First-principles data

| compound | symmetry | case | method | remark | result |
|---|---|---|---|---|---|
| InGa6AlN8 | F-43m | neutral Ga interstitial, 32-atom cell, from the pure elements | DFT-r2SCAN | - | ΔE_f 8.50 eV |
| SrYAgSTe2 | Cmcm, No. 63 | (010) face, 21.4-Å-thick slab | DFT-HSE06 | - | surface formation energy 0.52 J/m² |
| Mg2AgInS4 | Cm, No. 8 | point defect V_Mg^0 (site 2 of 2), periodic cell with 32 atoms | DFT-HSE06 | - | calculated E_LUMO − E_HOMO 0.000 eV |
| Mg2Cd3ZnS6 | P3m1, No. 156 | point defect Cu_Cd (site 1 of 3), 1 in every 12 substituted | r²SCAN+rVV10 | - | energy of substitution 1.70 eV |
| SrRu2Ge2 | Fddd, No. 70 | (001) face, 9.7-Å-thick slab | DFT (LDA) | - | vacuum work function 3.25 eV |
| K3AgAu2As2 | C2/m | - | DFT-HSE06 | - | calculated energy gap 1.57 eV |
| Fe2Pd5Pt | I4/mmm, No. 139 | - | DFT-PBEsol | - | magnetic moment 1.08 μB per atom |
| KNaTl2Br4 | P2/m, No. 10 | point defect Pb_Tl (site 1 of 2), 1 in every 8 substituted | r²SCAN+rVV10 | doubtful: it includes the strain energy of another functional's geometry | energy of substitution 1.50 eV |
| LaPdGe2 | Cmcm | - | rev-vdW-DF2 | - | DOS near E_F (about ±0.4 eV) 0.413 states/eV per atom |
| La2Sc2Bi2P | I4/mmm, No. 139 | - | PET-MAD-S 1.6 (machine-learned potential) | - | mean atomic volume 28.8 Å³/atom |
| Co2PtNi2 | - | (10-11) film, about 9 Å thick (on the ordered crystal's own axes) | DFT-PBEsol | - | magnetic moment 1.06 μB per atom |
| RhPd3Te6 | R3, No. 146 | point defect Cl_Te (site 2 of 2), 1 in every 18 substituted | DFT-r2SCAN | - | energy of substitution -0.41 eV |